Calculated properties

Task: estimate the GGA-PBEsol result for GdMn₂ [F4̄3m] (remark: not the ground state).
Answer: calculated band gap 0.00 eV